Ni6Pd2Ru in Immm, no. 71
functional: r²SCAN
remark: doubtful
net magnetic moment μ: 0.8 Bohr magnetons per atom